Relaxed structures from a DFT study of the etch step (*Si)SiF3 + Cl(g) → *Si• + SiClF3(g) (Cl• breaking the last Si-Si back bond; once the site has reacted with 2 F2) on Si(100)-(2×1), with one F on each dimer atom

They can include metastable forms and reference structures, such as a clean host or a free molecule. Learned potentials proposed many of the starting structures, and made any amorphous part.

A slab (ClF12H16Si56, net moment 1 μB), relaxed in r2SCAN+rVV10 with the first 32 atoms held:
85
Lattice="10.8715 0 0 0 10.8715 0 0 0 25" pbc="T T F"
H 0.81 0.81 6
H 6.24 0.8 6
H 1.91 1.91 6
H 7.35 1.91 6
H 3.52 3.52 6
H 8.96 3.52 6
H 4.63 4.63 6
H 10.07 4.63 6
H 0.8 6.24 6
H 6.24 6.24 6
H 1.91 7.35 6
H 7.35 7.35 6
H 3.52 8.96 6
H 8.96 8.96 6
H 4.63 10.07 6
H 10.07 10.07 6
Si 0 0 6.93
Si 5.44 0 6.93
Si 2.72 2.72 6.93
Si 8.15 2.72 6.93
Si 0 5.44 6.93
Si 5.44 5.44 6.93
Si 2.72 8.15 6.93
Si 8.15 8.15 6.93
Si 4.08 1.36 8.29
Si 9.51 1.36 8.29
Si 1.36 4.08 8.29
Si 6.79 4.08 8.29
Si 4.08 6.79 8.29
Si 9.51 6.79 8.29
Si 1.36 9.51 8.29
Si 6.79 9.51 8.29
Si 8.139 0.017 9.649
Si 10.855 2.739 9.636
Si 2.737 10.845 9.614
Si 5.461 2.705 9.652
Si 8.148 5.424 9.666
Si 2.695 5.464 9.652
Si 0.024 8.132 9.655
Si 5.42 8.154 9.651
Si 1.33 1.305 10.894
Si 4.059 4.073 10.937
Si 9.506 9.5 10.943
Si 6.733 6.757 11
Si 4.083 9.53 11.026
Si 6.819 1.38 11.073
Si 9.54 4.101 11.056
Si 1.387 6.816 11.098
Si 2.728 2.624 12.181
Si 10.854 0.002 12.284
Si 8.149 8.126 12.258
Si 5.338 5.395 12.374
Si 5.444 10.867 12.414
Si 8.188 2.766 12.454
Si 0.016 5.446 12.484
Si 2.739 8.235 12.459
Si 1.335 3.813 13.596
Si 9.57 1.338 13.739
Si 4.042 1.403 13.683
Si 6.795 4.173 13.749
Si 9.492 6.884 13.746
Si 6.887 9.503 13.68
Si 4.158 6.889 13.786
Si 1.315 9.623 13.767
F 2.486 4.36 14.613
Si 6.033 7.742 14.923
Si 10.362 8.715 14.949
Si 8.642 10.392 14.918
Si 2.318 0.518 14.989
Si 5.474 2.711 15.003
Si 7.696 5.99 14.953
Si 0.323 1.822 15.378
F 1.276 6.423 15.389
F 6.459 1.666 15.699
Si 2.82 6.67 15.684
F 4.701 3.457 16.166
F 2.832 8.163 16.218
F 2.868 0.096 16.427
Cl 0.116 3.624 16.385
F 5.662 8.096 16.44
F 8.204 10.646 16.429
F 8.043 5.597 16.464
F 10.646 8.388 16.486
F 10.761 0.799 16.561
F 3.27 5.744 16.862

A slab (ClF12H16Si56, net moment 1 μB), relaxed in r2SCAN+rVV10 with the first 32 atoms held:
85
Lattice="10.8715 0 0 0 10.8715 0 0 0 27.5" pbc="T T F"
H 0.81 0.81 6
H 6.24 0.8 6
H 1.91 1.91 6
H 7.35 1.91 6
H 3.52 3.52 6
H 8.96 3.52 6
H 4.63 4.63 6
H 10.07 4.63 6
H 0.8 6.24 6
H 6.24 6.24 6
H 1.91 7.35 6
H 7.35 7.35 6
H 3.52 8.96 6
H 8.96 8.96 6
H 4.63 10.07 6
H 10.07 10.07 6
Si 0 0 6.93
Si 5.44 0 6.93
Si 2.72 2.72 6.93
Si 8.15 2.72 6.93
Si 0 5.44 6.93
Si 5.44 5.44 6.93
Si 2.72 8.15 6.93
Si 8.15 8.15 6.93
Si 4.08 1.36 8.29
Si 9.51 1.36 8.29
Si 1.36 4.08 8.29
Si 6.79 4.08 8.29
Si 4.08 6.79 8.29
Si 9.51 6.79 8.29
Si 1.36 9.51 8.29
Si 6.79 9.51 8.29
Si 8.139 0.017 9.649
Si 10.855 2.739 9.636
Si 2.738 10.844 9.613
Si 5.461 2.704 9.652
Si 8.148 5.425 9.666
Si 2.695 5.464 9.652
Si 0.023 8.132 9.655
Si 5.42 8.155 9.651
Si 1.33 1.305 10.893
Si 4.059 4.074 10.936
Si 9.506 9.5 10.944
Si 6.733 6.757 11
Si 4.083 9.53 11.025
Si 6.82 1.38 11.074
Si 9.54 4.101 11.056
Si 1.387 6.816 11.098
Si 2.729 2.623 12.18
Si 10.854 0.003 12.284
Si 8.149 8.127 12.258
Si 5.338 5.396 12.374
Si 5.444 10.867 12.414
Si 8.189 2.767 12.454
Si 0.015 5.447 12.484
Si 2.739 8.236 12.459
Si 1.337 3.814 13.593
Si 9.572 1.34 13.74
Si 4.044 1.404 13.682
Si 6.796 4.174 13.749
Si 9.492 6.886 13.747
Si 6.887 9.503 13.679
Si 4.158 6.889 13.786
Si 1.316 9.624 13.767
F 2.483 4.36 14.615
Si 6.032 7.743 14.923
Si 10.363 8.717 14.95
Si 8.643 10.393 14.918
Si 2.321 0.518 14.988
Si 5.474 2.714 15.003
Si 7.697 5.991 14.953
Si 0.324 1.813 15.385
F 1.275 6.418 15.39
F 6.458 1.669 15.702
Si 2.819 6.671 15.684
F 4.698 3.46 16.164
F 2.829 8.165 16.215
F 2.873 0.096 16.426
Cl 0.125 3.607 16.401
F 5.662 8.099 16.44
F 8.201 10.646 16.429
F 8.045 5.597 16.464
F 10.647 8.389 16.487
F 10.764 0.778 16.559
F 3.27 5.746 16.863
